Crystal	System	Method	Remark	Outward kinetic energy left to the Cu once it has escaped (estimated after a recoil of 5.417 eV) [eV]	Outward kinetic energy left to the Cu once it has escaped (estimated after a recoil of 5.715 eV) [eV]	Outward kinetic energy left to the Cu once it has escaped (estimated after a recoil of 6.438 eV) [eV]
(100) surface of copper, initially bare, with 3.9 chlorine atoms added per square nanometer	recoil ejection of Cu from the surface, 0 K, 1.01 nm² cell, Cu kicked outward along the normal, 8 Cu-Cu and 1 Cu-Cl bonds to the surface, 1.69 Å below the topmost atom	r2SCAN molecular dynamics	not checked against measurements	0.03	0.37	1.12